Computed values

When Mg2CdZn3O6 (#8) (-0.75% uniaxial strain along [001]) is calculated with DFT-PBEsol (remark: doubtful: two programs disagree under PBEsol), the hole effective mass mh* harmonically averaged over directions is 0.777 mₑ.
When In2PAs (#115) (at 1 GPa) is calculated with GW (G0W0 from PBE), the calculated band gap Eg is 0.71 eV.
When CuS (#131) is calculated with revPBE, the DOS within ~0.2 eV of EF is 0.385 states/eV per atom and the mean Fermi velocity ⟨vF⟩ is 6.309 10⁵ m/s.
When Hg3Zn3S5Se (#156) is calculated with Stillinger-Weber (force field), the K0 is 81 GPa.